Formula; Space group; Case; Theory; Remark; Result
hydroxylated hexagonal La2O3(0001), with 10.0 OH per nm²; -; "band of the La-O stretch of O bonded to Hf and three La (the higher in wavenumber of 2 such; one mode per cell) at the reacting site after the step O-H* + O-HfCl3* → (O)2HfCl2* + HCl (earlier: HfCl4 binds at O-H and loses Cl as HCl), 1.2 nm² cell"; rev-vdW-DF2; "not checked against measurements; one of several forms of this termination; the product may have lower forms; less sure, as it couples to atoms that were held"; infrared intensity per cell for polarization perpendicular to the surface 27 km/mol
Ir1 Si1; Pnma; Re impurity, chemical-potential range limited by precipitation of the pure elements or by vacancies forming spontaneously, without other compounds as competing phases; RPBE on r²SCAN geometries; the same calculation in r2SCAN missed its lab check; "activation energy for Ir-vacancy-mediated diffusion at equilibrium under Ir-rich conditions, referenced to the most stable site 4.27 eV; equilibrium Ea for Ir-vacancy-assisted diffusion from the ground-state site, Si-rich 2.94 eV"
a-InGaZnO (In:Ga:Zn = 5:1:3); -; O atom (bonded to 1 In, 1 Ga and 2 Zn at 1.86 to 2.16 Å), defect-free, melt-quenched sample 5; r2SCAN meta-GGA; "such values missed their lab check; a learned potential made the glass"; "electric quadrupole coupling constant C_Q of the O-17 nucleus -2.06 MHz; asymmetry ηQ of the quadrupole coupling tensor 0.72"
chlorine incorporated in place of oxygen in an amorphous oxide of In, Ga and Zn in the atomic ratio 1:2:1; -; 3-fold O site, pre-defect distances 1.84/1.87 Å to Ga and 2.33 Å to Zn; HSE06 hybrid DFT; "a learned potential made the glass; not checked against measurements; one site in one model"; Fermi level, counted upwards from the conduction band minimum, at which the ion takes two electrons and parts into a neutral O vacancy and a distant ion (charge +1) 0.76 eV
monoclinic ZrO2; -; La_Zr–N_O complex, charge -1, spin 1/2, on the O site with 4 Zr at a mean 2.21 Å, about C1 symmetry, nucleus: O with 2 Zr at 1.98 to 2.07 Å and 1 La at 2.24 Å, 4.49 Å from the atom with the most spin; HSE06 hybrid DFT; this charge is never the stable one; p-projected spin magnetization within the atom's PAW sphere 0.014 electrons
bare Si(111), with adatoms and rest atoms (2×2); -; "Cl atom (in CH3AlCl; bonded to Al, and to Si of the surface) of reacted AlMe2Cl (split into CH3AlCl (on Si) and CH3 (on Si)), θ = 0.65 nm⁻²"; r²SCAN+rVV10; "the real surface's full reconstruction is left out; other products may be lower"; "chlorine–aluminum bond length 2.46 Å; chlorine–silicon bond distance to the surface 2.24 Å; vertical distance above the highest heavy atom of the adsorbate-free surface 0.9 Å"
acidic Si–C hydrolysis (cluster: Si(OH)3-CH3, model for: low-k SiCOH, etchant: aq. H3O⁺); -; 1 further explicit water, etchant at 1 mol/L, dissociative path; PBE0-D3(BJ)/SMD//B3LYP-D4; "this method missed its lab check; in ωB97M-V/SMD it lies below a neighboring minimum, so is no barrier from that side; with so few waters the separated reactants lie too high, so the etchant seems too reactive"; G_rel of the 2nd TS (H transfer, 25 °C, reference: reactants at infinite separation) 130.0 kJ/mol
perovskite BaZrO3 supercell of 8 formula units with 1 Zr replaced by Y and 1 H added interstitially; -; most favorable arrangement found, cell and ions relaxed, space group P1, referred to pseudo-cubic axes a ≤ b ≤ c; DFT-LDA; the same calculation in PBEsol on the r2SCAN+rVV10 structure missed its lab check; "high-frequency dielectric constant along a 4.82; ε^∞_bb 4.76; ε∞ along c 4.86"
In2O3(111) (bixbyite, clean surface); -; "Cl atom (in Cl3Hf; bonded to Hf) of reacted HfCl4 (split into Cl3Hf (on In and O) and Cl (on In)), θ = 0.56 nm⁻²"; HSE06 ΔSCF on r²SCAN+rVV10 geometries; "not checked against measurements; other products may be lower"; Cl 2p3/2 binding energy minus that of Cl bonded to Hf in gaseous HfCl4 -2.52 eV
Ni(CH2CHCH2)2* → Ni(CH2CHCH2)(CH2CCH2)* + H* on the Si-terminated NiSi2(111) surface with 5.2 CH2CHCH2/nm² preadsorbed; -; 1.15 nm² of surface per periodic cell; rev-vdW-DF2; "this method missed its lab check on clean surfaces' barriers; the surface itself rearranges; it may split as it lands; the layer has a lower arrangement that the search missed; the search may have missed a lower arrangement of the layer"; activation energy from the adsorbed reactant 2.55 eV
β-Ga2O3; -; P_O center, Wyckoff letter i, multiplicity 4, bonded to 3 Ga, mean bond length 1.87 Å; DD-RSH-CAM; "an unsure finite-size correction; the host's gap may be too wide; this method missed its lab check"; "charge-state transition level (7+/5+) referenced to the VBM 1.63 eV; charge-state transition level (7+/5+) under the CBM 4.09 eV"
wurtzite GaN; -; B_Ga–V_N complex, total magnetic moment 0 μB for q = +3 and 1 μB for q = +2; r²SCAN + one-dimensional multiphonon theory with HSE06 coupling; "one charge is never the lowest (negative U); from an extrapolated curve; other routes probably dominate; such values missed their lab check badly, and real capture can be far faster"; electron trapping cross-section at 300 K, direct multiphonon mechanism, trap charge +3 before capture 2.6e-16 cm²
non-crystalline InGaZnO4 formed by cooling at 3 kelvin per picosecond; -; "Zn atom (bonded to 4 O; to 5 O without the defect; 2.31 Å from the defect) at an O vacancy with one H 2.2 Å away (charge -1; as H on metal; the missing O was bonded to 1 In, 1 Ga and 2 Zn; the metals nearest to the vacant site are Ga at 1.7 Å, Zn at 1.8 Å, Zn at 2.3 Å, In at 2.4 Å and Zn at 2.9 Å)"; HSE06 on r²SCAN geometries; "such values missed their lab check; a learned potential made the glass; metals trap two of the electrons, and in HSE06 such forms are almost never as stable as charge +1"; ⁶⁷Zn quadrupole coupling C_Q (eQV_zz/h) 22.3 MHz
outward diffusion of H at the Mo/Si-terminated tetragonal MoSi2(110) surface; -; H loading 9.3 atoms/nm² (5 per cell), one atom—the most weakly bound—moving from its preferred site 2.15–4.3 Å deep to its preferred site ≤ 2.15 Å deep, rest of the layer on the surface, without tunneling; BEEF-vdW + harmonic transition-state theory on rescaled rev-vdW-DF2 geometries and vibrations; not checked against measurements; "log10 k (k in s⁻¹) at 200 °C 8.3; log10 k (k in s⁻¹) at 300 °C 9.2; log10 k (k in s⁻¹) at 400 °C 9.8"
alpha-Al2O3; -; Hf_Al–Y_Al complex, charge 0, spin 1/2, about C3 symmetry, nucleus: Al with 6 O at 1.84 to 2.01 Å, 3.53 Å from the atom with the most spin, mean of 3 alike; PBEsol on HSE06 geometries; -; "quadrupole coupling constant CQ(²⁷Al) -3.76 MHz; Voronoi spin population of the atom 0.001 electrons"
grain-boundary diffusion of Mg along the Σ11 (113)[1-10] symmetric tilt boundary of fcc Rh; -; -; RPBE; the same calculation in r2SCAN missed its lab check; "energy barrier for migration along [1-10] of the pair formed by Mg on a Rh site and a Rh vacancy 1.24 eV; energy barrier for migration along [33-2] of the pair formed by Mg on a Rh site and a Rh vacancy 1.96 eV"
Si(001)–SiO2 interface model 3; -; "O atom (bonded to 2 Si at 1.61 to 1.62 Å with an angle of 155°; 4.1 Å from the defect's centre; 0.3 Å into the amorphous SiO2 from the interface) at a Si vacancy with added 3 H (charge 0; spin moment 1 μB; 3.3 Å into the Si from the interface) in a stack"; PBEsol ΔSCF on HSE06 geometries; "atoms' shifts narrowly missed their lab check; one small model of the interface"; "O 1s initial-state shift referenced to the same atom without the defect -0.01 eV; contribution of final-state screening to the oxygen 1s XPS shift compared with the same atom without the defect 0.03 eV"
the aqueous cleavage of the Ge-Ge bond of Ge(OH)F2-GeH3 (a cluster model of germanium) by OH⁻; -; 3 further explicit waters, etchant at 1 mol/L, associative path; ωB97M-V/C-PCM//B3LYP-D4; "this method missed its lab check; the change with temperature is unreliable; ωB97M-V's barriers for Ge and SiGe are far above those from measured etch rates"; log10 of the Eyring rate constant per bond (s⁻¹) at 80 °C and 1 M etchant -5.4
Langmuir–Hinshelwood step NH3* + Br* → NH2* + HBr* on the (321) surface of Mo precovered with 6.3 Br per nm²; -; 1.11 nm² of surface per periodic cell; r²SCAN+rVV10//rev-vdW-DF2; "the same calculation in rev-vdW-DF2 missed its lab check on clean surfaces' barriers; it binds differently on the clean surface; the clean surface's value is doubtful"; ΔΔE_TS (covered − clean, each vs. gas phase) 1.25 eV
aqueous oxidation of the Si-H bond of SiH2(CH3)-H (a cluster model of hydrogen-rich SiC or SiCO) by HO2⁻; -; 3 additional explicit water molecules, 1 M etchant, stepwise oxidation; DLPNO-CCSD(T)/CBS//B3LYP-D4 plus ωB97M-V/SMD solvation; this method missed its lab check; "ΔGRC relative to isolated reactants (T = 25 °C) 18.8 kJ/mol; Gibbs free energy of the first transition state (Si-O bond formation) relative to the separated reactants at 25 °C 41.9 kJ/mol; relative Gibbs energy of the intermediate adduct (25 °C, separated reactants taken as zero) 33.6 kJ/mol; TS2 free energy relative to the sum of the isolated reactants (H-O forms as Si-H and O-O break with H transfer, T = 25 °C) 74.6 kJ/mol; relative free energy of the product complex (PC) at 25 °C, with the sum of the isolated reactants set to zero -438.2 kJ/mol"
Al1 C1 V2; P6_3/mmc; Be_C center; r2SCAN meta-GGA; -; "Be site moment, m(Be) 0 Bohr magnetons; V_rel 4.7 Å^3; minimum Be-V distance 2.11 Å"
rhombohedral YOF; R-3m; interstitial Pt, with the pure elements as reservoirs; rev-vdW-DF2 with HSE06 band edges; "a lower state may be missing; not checked against measurements"; "formation energy for EF in the middle of the band gap 5.75 eV; equilibrium charge state for a mid-gap Fermi level 0.00 e"
MoN; Pnma; F migration by the interstitial mechanism; r2SCAN meta-GGA; "not checked against measurements; the small cell strains the saddle, raising its energy"; "classical migration barrier in the [010] direction (no zero-point correction) 1.61 eV; ZPE-corrected diffusion barrier along [010] 1.60 eV"
ordered ZnSe0.25S0.75; P-43m; Br_Se center, ordered alloy, chemical potentials referenced to the elemental phases; HSE06 hybrid DFT; not checked against measurements; "formation energy for EF in the middle of the band gap 0.31 eV; equilibrium charge state for a mid-gap Fermi level 1 e; defect formation energy of the +1 charge state for EF at the valence band edge -1.21 eV"
amino-functionalized (001) facet of monoclinic-phase HfO2, carrying 3.8 NH2 bridges and 3.8 OH bridges per nm²; -; "Cl atom (in ClMoO2; bonded to Mo) of the adsorbed product of the step N-H* + MoO2Cl2 → N-MoO2Cl* + HCl, θ = 0.95 nm⁻²"; r²SCAN on r²SCAN+rVV10 geometries; "the surface is metastable, as it has a lower form; the product may have lower forms"; "ground-state partial charge on Cl from Bader analysis -0.55 e; Bader charge of Cl with the core hole (hole charge included) 0.10 e; Bader electrons gained by the adsorbate upon core-hole creation (overestimates the charge transfer) 0.29"
ordered In0.25Al0.75As; P-43m; I_As center, ordered alloy; r²SCAN with HSE06 band edges; a charge may not be stable; "charge-state transition level (2+/+) referenced to the VBM 1.66 eV; charge-state transition level (2+/+) under the CBM 0.49 eV; charge-state transition level (+/0) referenced to the VBM 1.69 eV; charge-state transition level (+/0) under the CBM 0.46 eV"
Si3H8* dissociation into SiH3SiHSiH3* and H* on Si-terminated TaSi2(10-12) with 7.9 preadsorbed Br atoms per nm²; -; 1.53 nm² of surface per periodic cell; optB88-vdW//rev-vdW-DF2; "the same calculation in rev-vdW-DF2 missed its lab check on clean surfaces' barriers; the layer has a lower arrangement that the search missed; the surface itself rearranges; the layer rearranges into a higher form than its reference, and a lower one may exist; may include a further rebuilding of the surface; only an estimate, as no saddle converged; it binds differently on the clean surface"; ΔΔE_TS (covered − clean, each vs. gas phase) 2.04 eV
bare bixbyite-type Y2O3(111); -; reaction YCl3* + NH3(g) → YCl3(NH3)* at a top Y atom (originally bonded to 5 O), simulation cell with a 1.94 nm² cross-section parallel to the surface; RPBE//r²SCAN+rVV10; "not checked against measurements; a state may be metastable"; energy change on ligand uptake -0.25 eV
gas-phase silylation Ni(Me-amd)2 + SiH4 → Ni(Me-amd)(SiH3) + HMe-amd; -; HMe-amd: N,N'-dimethylacetamidine, Me-amd: N,N'-dimethylacetamidinate; ωB97M-V//ωB97X-D3(BJ); -; "Eckart tunneling correction factor at 100 °C for the highest transition state on the triplet path 1; Eckart tunneling correction factor at 200 °C for the highest transition state on the triplet path 1; Eckart tunneling correction factor at 300 °C for the highest transition state on the triplet path 1; Eckart tunneling correction factor at 400 °C for the highest transition state on the triplet path 1"
initially bare Au(111), after adsorbing 6.9 Cl per nm²; -; reaction Cl(g) → Cl(surface), 0.87 nm² cell; RPBE//r²SCAN+rVV10; "r2SCAN+rVV10 missed its lab check; a rebuilt layer, which a real surface needn't reach"; mean reaction energy between zero coverage and this coverage -1.83 eV
the reactant complex of the gas-phase protolysis Cu(hfac)(vtms) + CH3OH → Cu(CH3O)(vtms) + Hhfac; -; "singlet; Hhfac: hexafluoroacetylacetone (enol), hfac: hexafluoroacetylacetonate, vtms: vinyltrimethylsilane, SiC5H12"; ωB97X-D3(BJ); -; "interatomic distance R(Cu-O) for the bond cleaved during the reaction 1.99 Å; bond order (Mayer) of the Cu–O bond broken on going from reactants to products 0.73; interatomic distance R(H-O) for the bond cleaved during the reaction 0.97 Å; bond order (Mayer) of the H–O bond broken on going from reactants to products 0.95; copper–oxygen distance for the bond that the reaction forms 2.39 Å; bond order (Mayer) of the Cu–O bond formed on going from reactants to products 0.16"
Co(iPr-amd)2/B2H6 thermal ALD of Co on Co(0001); -; doses: 10 Pa for 2 s then 100 Pa for 10 s, with 5 s purges, iPr-amd: N,N'-diisopropylacetamidinate; a mean-field microkinetic model on r²SCAN+rVV10//rev-vdW-DF2 (worse than guessing on published processes); "this model missed its lab check; the precursor already loosens a ligand as it lands; the model has no sink for the precursor's carbon, so any that stays limits growth; the precursor may be bound too weakly, as this method favours another spin; saturation is unsure, as dense layers rebuild the surface; no growth of Co, with solid BN favoured; that may be false, as this functional puts deposition too far uphill"; net growth per cycle (GPC) of Co at 100 °C 0.00 atoms/nm²